Calculated properties

formula & case & functional & remark & d(O_ads–Ir_surf), shortest [Å] & longest O–O bond in the adsorbed species [Å] \\
\hline
O3 on Ir(111) with 1.9 hfac nm⁻² preadsorbed & 1.61 nm² cell, hfac: hexafluoroacetylacetonate & rev-vdW-DF2 & the layer rearranges into a higher form than its reference, and a lower one may exist; an adsorbed state may be short-lived; it may split as it lands & 1.98 & 1.45 \\